{"compound": "OH-terminated amorphous SiO₂ (4.1 OH nm⁻²)", "system": "band of the Si-O stretch of OH bonded to Si (mixed with the motion of the slab's own bonds; bend of OH bonded to Si; the higher in wavenumber of 2 such; one mode per cell) at the reacting site after the step O-H* + O-SiH3* → (O)2SiH2* + H2 (earlier: SiH3(NiPr2) binds at O-H and loses NiPr2 as HNiPr2), 1.5 nm² cell", "method": "r2SCAN+rVV10", "remark": "one small patch, and a learned potential made the glass; the product may have lower forms", "fraction of the band's vibrational character from the assigned motion [%]": 54}
{"compound": "reconstructed clean monoclinic HfO₂(001) after replacing O with S at a density of 2.8 per nm²", "system": "recoil ejection of HfS from the surface, kick along the outward normal to the group HfS as a whole with ligands that it shared with its neighbours, which has 4 Hf-O, 1 Hf-S and 1 S-Hf bonds to the surface and whose Hf lies 1.16 Å below the highest atom, 1.06 nm² cell at 0 K, one trajectory after a recoil of 18.43 eV, the departing fragment being the kicked atoms with any ligands that hung on them, less any that have broken away", "method": "r2SCAN molecular dynamics", "maximum restoring force on the departing fragment [eV/Å]": 6.25, "rise of the departing fragment at the maximum attractive force [angstrom]": 0.75}